Simulation summary

* rutile TiO$_{2}$ with 2 Ti replaced by Al and 1 oxygen vacancy in a supercell of 16 formula units, most stable candidate in the search, +2% biaxially strained (001) layer with Cm symmetry, rutile prototype axes with b ≥ a, monodomain at 0 K with no strain relaxation: r2SCAN+rVV10 with PBEsol's Born charges and ε∞ (remark: this method missed its lab check; the rutile cell can't hold a distortion that may lower it; seems to include a switch that may be irreversible; the cell is polar, so this may be a frozen ferroelectric's response; r2SCAN+rVV10 missed a lab check of how strain shifts anatase's soft mode; undoped rutile TiO2 comes out much too soft) out-of-plane polarization change ΔP$_{⊥}$ under a field of 1 MV/cm applied in the softer sense 29.02 μC cm⁻², electrostatic energy density stored at 1 MV/cm in the dielectrically softer direction along the film normal 5.67 J/cm³